DFT results

compound; space group; system; method; remark; result
SiH3N(CH3)2/WSi2(112) adsorption system (tetragonal phase, Si-terminated, 14.5 Si/nm² preadsorbed); -; supercell area of 1.24 nm²; rev-vdW-DF2; "this method missed its lab check on clean surfaces; the search may have missed a lower arrangement of the layer"; "ΔE_ads (negative for stable adsorption) -1.15 eV; adsorption energy penalty vs. the clean surface (positive = weaker binding) 0.17 eV"
adlayer of Al(CH3) on aluminum-terminated ZrAl3(110) with the D0₂₃ structure; -; supercell area of 1.47 nm²; rev-vdW-DF2; -; "φ (coverage 0.7 nm⁻²) 4.16 eV; mean Bader partial charge summed over each adsorbate, at 0.7 adsorbates per square nanometer 0.16 e; φ (coverage 4.1 nm⁻²) 4.37 eV; mean Bader partial charge summed over each adsorbate, at 4.1 adsorbates per square nanometer 0.06 e; φ (coverage 5.4 nm⁻²) 4.31 eV; mean Bader partial charge summed over each adsorbate, at 5.4 adsorbates per square nanometer 0.01 e"
wurtzite AlN; P63mc; vanadium (V, which isn't a vacancy) on Al's site, charge +1, spin 1/2, about Cs symmetry, nucleus: Al with 4 N at 1.87 to 1.92 Å, 3.14 Å from the atom with the most spin, mean of 2 alike; PBEsol on HSE06 geometries; "not a gapped ground state in this method; sensitive to the k-mesh; the isotropic part lacks core polarization"; "isotropic hyperfine parameter a for ²⁷Al 11.9 MHz; b(²⁷Al) = (A_∥ − A_iso)/2 1.05 MHz"
low-cristobalite SiO2(101) (single-silanol coverage: 4.9 nm⁻²); -; band of the rock of SiH3 bonded to O (2 modes per cell) at the reacting site after the step O-H* + SiH3(NiPr2) → O-SiH3* + HNiPr2, 1.6 nm² surface cell; PBEsol; "not checked against measurements; another conformer than in r2SCAN+rVV10; the product may have lower forms; less sure, as it couples to atoms that were held; rough, from few k-points"; in-plane infrared intensity I_x + I_y per cell 220 km/mol
sapphire (Al2O3); -; F–F complex (F_O–F_O), charge -1, spin 1/2, about C1 symmetry, nucleus: F with 2 Al at 1.89 to 1.93 Å and 1 F at 2.06 Å, part of the defect, 1.89 Å from the atom with the most spin; HSE06; this charge is never the stable one; "spin-up minus spin-down electron count in the atom's Voronoi cell 0.050 electrons; local s-channel spin population (PAW-sphere projection) 0.001 electrons; p-projected spin magnetization within the atom's PAW sphere 0.020 electrons"
single chlorine atom on a pristine suspended single-layer 1H-WSe2 membrane; -; translocation transition state; r2SCAN+rVV10; "bonds of the sheet break open; new bonds form within the sheet"; "distance from the midplane of the sheet 0.99 Å; q_Bader(Cl) -0.49 e; local moment of Cl in the PAW sphere 0.00 Bohr magnetons; distance from the guest Cl to the nearest Se atom in the sheet 2.30 Å; distance from the guest Cl to the nearest W atom in the sheet 2.45 Å; maximum atomic displacement in the sheet 1.47 Å"
first transition state in the aqueous cleavage of the Si-N bond of Si(CH3)3-NHSiH3 (a cluster model of SiCN) by F⁻ with NH4⁺; -; "3 further explicit waters, etchant at 1 mol/L, its parts already together, associative path; at this point: Si-F forms"; B3LYP-D4/C-PCM; -; "distance between the central Si and the leaving N 1.927 Å; imaginary frequency magnitude 86 cm^-1; r(Si–F, forming) 2.467 Å; attack angle relative to the bond to the leaving group 178 degrees"
gallium zinc oxide (amorphous, 2 Ga per 1 Zn); -; "O atom (bonded to 3 Ga; 3.51 Å from the defect) at interstitial H (charge +1; as a hydroxyl; nearest metals Ga at 2.4 Å, Zn at 2.5 Å, Zn at 2.6 Å, Ga at 2.8 Å and Ga at 3.1 Å)"; r²SCAN; "not checked against measurements; a learned potential made the glass; without the cell's charged background, about 0.2 eV higher per unit of positive charge; with the core hole its sign may differ"; "initial-state contribution to the O 1s binding energy shift from the average over O atoms in the defect-free film 0.41 eV; O 1s binding energy shift in the initial-state approximation, relative to the same atom without the defect 0.03 eV"
threefold-coordinated Si atom (O_3≡Si•) near the interface of SiO2 on Si(001) (model 2); -; 2.6 Å into the amorphous SiO2 from interface 1, total charge 0, reaction: Si• + H2S → Si-SH + H; r²SCAN; "one path at one site in one model; the bonds that change differ from those named; the released atom ends up bonded, not free; not checked against measurements"; backward barrier 1.18 eV
β-Si3N4(0001) functionalized with NH2 at 6.0/nm² and NH at 6.0/nm²; -; band of the rock of NH2 bonded to Hf (one mode per cell) at the reacting site after the step N-HfCl2(NH2)* + NH3 → N-HfCl(NH2)2* + HCl (earlier: HfCl4 binds at N-H and loses Cl as HCl, then NH3 replaces the grafted group's Cl with NH2, releasing HCl), 1.5 nm² surface cell; r2SCAN+rVV10; "the product may have lower forms; less sure, as it couples to atoms that were held"; band composition (share of the assigned motion) 63 %
the reaction cyclo[CCCCHCHCH]* → cyclo[CCCCCHCH]* + H* on Si/Ti-terminated Ti5Si3(0001); -; -; harmonic transition-state theory on rev-vdW-DF2; "this method missed its lab check on barriers; the program warned about an electronic state"; "log10 k_fwd (s⁻¹) at 200 °C -9.8; log10 k_fwd (s⁻¹) at 300 °C -5.7; log10 k_fwd (s⁻¹) at 400 °C -2.8; lg(k_rev/s⁻¹) at 300 °C, site-normalised, unit coverages -3.9"
CdTe (F-43m) with Na on 6.25% of the Cd sites (9.0×10²⁰ cm⁻³); -; periodic array of neutral dopants, at the undoped r2SCAN+rVV10 lattice, no spin-orbit coupling; TASK on r2SCAN geometries; the same calculation in HSE06 missed its lab check; "computed bandgap shift of the undoped host with the same number of holes and a uniform compensating background 0.033 eV; optical gap widening in a charged cell of the undoped host with as many holes and a uniform negative background 0.393 eV; hole optical effective mass (undoped host, same hole concentration, jellium background) 0.646 m0; unscreened plasma energy of the undoped host at the same hole concentration with a jellium background 1.39 eV"
amorphous In-Ga-Zn oxide (In:Ga:Zn = 1:2:1); -; "Ga atom (bonded to 5 O; 3.01 Å from the defect) at an O vacancy with one H 2.3 Å away (charge -1; as H on metal; the missing O was bonded to 1 In, 2 Ga and 1 Zn; the metals nearest to the vacant site are Ga at 1.6 Å, In at 1.7 Å, Ga at 2.5 Å, Zn at 2.6 Å and In at 3.7 Å)"; r²SCAN; "such values missed their lab check; a learned potential made the glass; metals trap two of the electrons, and in HSE06 such forms are almost never as stable as charge +1"; "⁷¹Ga quadrupolar coupling constant C_Q -12.9 MHz; asymmetry parameter η of the electric field gradient tensor 0.14"
monoclinic HfO2; -; Ba–H complex (Ba_Hf–H_i), charge 0, spin 1/2, about C1 symmetry, nucleus: Ba with 8 O at 2.39 to 3.22 Å and 1 H at 2.95 Å, part of the defect, 4.43 Å from the atom with the most spin; HSE06; this charge is never the stable one; "quadrupole coupling constant eQV_zz/h of ¹³⁷Ba -126 MHz; η_Q 0.58; spin-up minus spin-down electron count in the atom's Voronoi cell 0.023 electrons; local s-channel spin population (PAW-sphere projection) 0.002 electrons; p-projected spin magnetization within the atom's PAW sphere 0.015 electrons; atomic d spin population ρ_d (PAW sphere) 0.009 electrons"
AsGa; -; F at the As position (F_As), M_tot = 1 μ_B at q = +1, M_tot = 0 μ_B at q = 0; DD-r2SCAN; "one charge is never the lowest (negative U); it has rearranged away from the named sites; from an extrapolated curve; such values missed their lab check"; lattice relaxation energy in charge state +1, starting from the relaxed structure of charge state 0 0.69 eV
InP(110) surface carrying 12.2 adsorbed iodine atoms per nm², with no adsorbates beforehand; -; reaction I(g) → I(surface), 1.47 nm² supercell; r2SCAN+rVV10; "this method missed its lab check on metals; a lower structure may exist; a rebuilt layer, which a real surface needn't reach"; mean ΔE_rxn from zero up to this coverage -2.04 eV